First-principles data

| formula | space group | system | experiment | functional | result |
|---|---|---|---|---|---|
| W2Ir3Co3 | Amm2 | - | - | PET-OMat-S (machine-learned potential) | formation energy from the elements -0.2 eV/atom |
| NaCl-type rubidium iodide | - | - | band gap 6.1 eV (rocksalt) | GW (G0W0 from PBE) | theoretical E_gap 6.1 eV |
| Ni3Pd3InSn | Pmm2 | - | - | PBEsol | magnetic moment per atom 0.2 μB/atom |
| GeSi3O8 | C2 | -2.4% uniaxial strain along [100], other dimensions held | - | PBEsol | ⟨dNN⟩ 1.645 Å; minimum distance from O to its nearest neighbors 1.630 Å; first-shell O bond distance (max.) 1.761 Å |